1. Tb3Se2 (R-3m, #166): r2SCAN+rVV10 (remark: 4f moments left out) net magnetic moment 0.21 μB per atom
2. V20GaSi4C7 (Cmm2), (102) surface: r2SCAN surface energy 2.73 J/m²
3. Au3Mg2Ba (Cmcm, #63), (110)-oriented surface: r2SCAN surface energy 0.68 J/m²
4. ordered ZnSe0.8S0.2 (I-4, #82): r2SCAN density 5.08 g/cm³, energy above competing phases 4 meV/atom, cohesive energy 2.91 eV/atom
5. Sn18CuHf36P17 (P-3m1, #164): PBEsol volume 20.0 Å³ per atom
6. Sn2Au4K (I4/mcm, #140): r2SCAN density 10.67 g/cm³, energy above competing phases 23 meV/atom, cohesive energy 3.24 eV/atom, states at Fermi level 0.31 per eV per atom
7. BaSiTeO6 (P312): r2SCAN+rVV10 theoretical band gap 4.25 eV
8. GeSiS4 (I-4): an optimally tuned hybrid with spin-orbit coupling theoretical band gap 4.20 eV